DFT results

tetragonal AgScSiSe$_4$ (space group I$\bar{4}$, No. 82) / r²SCAN-L / hole effective mass (harmonic mean over directions) 1.829 m_e
tetragonal KLiSn$_4$Br$_{10}$ (space group I422, No. 97), on the lattice of KLiSn4I10 / r2SCAN / hole effective mass (harmonic mean over directions) 2.020 m_e
rhombohedral KYS$_2$ (space group R$\bar{3}$m, No. 166) / PBEsol / hole effective mass (harmonic mean over directions) 0.539 m_e / Hill shear modulus 30.00 GPa / Hill-averaged Young's modulus 74.17 GPa / elastic tensor component C$_{11}$ 96.49 GPa / elastic tensor component C$_{12}$ 25.86 GPa
Sc2PAlO6 (space group R3) / r2SCAN (remark: doubtful) / hole effective mass (harmonic mean over directions) 2.057 m_e
cubic chlorine (space group I$\bar{4}$3m, No. 217) / rev-vdW-DF2 / hole effective mass (harmonic mean over directions) 2.137 m_e
rhombohedral Be$_2$Zn$_5$S$_7$ (space group R3m, No. 160) / r2SCAN / hole effective mass (harmonic mean over directions) 0.564 m_e / Hill shear modulus 39.98 GPa / Hill-averaged Young's modulus 103.2 GPa / elastic tensor component C$_{11}$ 134.6 GPa / elastic tensor component C$_{12}$ 58.53 GPa
trigonal InAl$_6$BN$_8$ (space group P3m1, No. 156) / rev-vdW-DF2 / hole effective mass (harmonic mean over directions) 0.788 m_e
orthorhombic RaAg$_2$SiS$_4$ (space group I222, No. 23), +1.2% shear strain between [010] and [001] / r2SCAN / hole effective mass (harmonic mean over directions) 0.477 m_e / strain energy 0.112 meV/atom / shear stress τ 0.145 GPa
triclinic C$_{12}$H$_{18}$Cd$_2$Cl$_4$N$_6$Te$_2$ (space group P$\bar{1}$, No. 2) / vdW-DF3-opt2 (remark: doubtful) / hole effective mass (harmonic mean over directions) 1.602 m_e
rhombohedral LuAlH$_6$ (space group R$\bar{3}$m, No. 166), at 2 GPa / LDA (remark: doubtful) / hole effective mass (harmonic mean over directions) 0.362 m_e
orthorhombic tin(II) selenide (space group Pnma, No. 62) / OFR2 / hole effective mass (harmonic mean over directions) 0.318 m_e [lab value: hole mass 0.15 m_e (orthorhombic, distorted NaCl)]
monoclinic XeC$_2$O$_4$F$_2$ (space group C2/m, No. 12) / HSE12 (remark: doubtful) / hole effective mass (harmonic mean over directions) 4.760 m_e
monoclinic tungstic oxide (space group P2$_1$/c, No. 14) / HISS (remark: doubtful) / hole effective mass (harmonic mean over directions) 1.548 m_e
monoclinic HfAl$_2$F$_8$ (space group C2/m, No. 12) / MGGAC / hole effective mass (harmonic mean over directions) 2.300 m_e
C10H6I6N2O2 (space group P-1) / LDA / hole effective mass (harmonic mean over directions) 1.636 m_e
monoclinic LiLa$_2$NbO$_6$ (space group P2$_1$/c, No. 14) / PBEsol (remark: doubtful) / hole effective mass (harmonic mean over directions) 2.357 m_e